Computed values

TaSn₂S₅Se, neutral Sn-on-S antisite (site 3 of 3) in a sheet, 36-atom supercell, elemental reference states by GGA-PBEsol (remark: doubtful) -> defect formation energy 1.4 eV
anatase-type SnO₂, (001) surface plane, 10.4 Å thick film by GGA-PBE -> average distance from each atom to its closest neighbor 2.089 Å, separation of the film's two opposite outermost atomic planes 8.963 Å, shortest nearest-neighbor distance 2.080 Å